Calculated properties

* monoclinic KCoSnO$_4$ (space group P2/m): r2SCAN+U electron mass (along a) 0.97 m_e, electron mass (along b) 1.5 m_e, electron mass (along c) 13 m_e
* tetragonal ordered Mg$_{1.5}$Zn$_{0.5}$Cu (space group P4/mmm): r2SCAN meta-GGA reflectance (450 nm) 83 %, reflectance (550 nm) 87 %, reflectance (633 nm) 87 %, reflectance (650 nm) 86 %